Compound; Symmetry; Theory; Mean atomic volume [Å³ per atom]
antiperovskite lithium oxide chloride; -; r2SCAN+rVV10; 11.3
Ba3AuH5; P-6m2, No. 187; DFT (r2SCAN); 20.2
Sr2AlVO6; Fm-3m, No. 225; r2SCAN+rVV10; 10.8
K2HfI6; P-3, No. 147; rev-vdW-DF2; 41.1